1. La4CoZn2 (#11): r²SCAN EFG Vzz (Co) 14.5 ×10²¹ V/m², EFG asymmetry (Co) 0.17, Co quadrupolar coupling constant CQ (absolute value) 147 MHz, highest ν_NQR(Co) 31.4 MHz
2. MgInGaS4 (#82): r²SCAN EFG Vzz (Mg) 0.62 ×10²¹ V/m², EFG asymmetry (Mg) 0.00, Mg quadrupolar coupling constant CQ (absolute value) 2.98 MHz, highest ν_NQR(Mg) 0.895 MHz, EFG Vzz (In) -1.60 ×10²¹ V/m², EFG asymmetry (In) 0.00
3. MnPd3Ag (#11): r²SCAN EFG Vzz (Mn) 0.75 ×10²¹ V/m², EFG asymmetry (Mn) 0.36, Mn quadrupolar coupling constant CQ (absolute value) 5.98 MHz, highest ν_NQR(Mn) 1.75 MHz, EFG Vzz (Ag) 2.08 ×10²¹ V/m², EFG asymmetry (Ag) 0.20
4. iron(III) antimonate (#119): r2SCAN+U EFG Vzz (Fe) 2.10 ×10²¹ V/m², EFG asymmetry (Fe) 0.00, EFG Vzz (Sb) -12.5 ×10²¹ V/m², EFG asymmetry (Sb) 0.00, Sb quadrupolar coupling constant CQ (absolute value) 165 MHz, highest ν_NQR(Sb) 49.4 MHz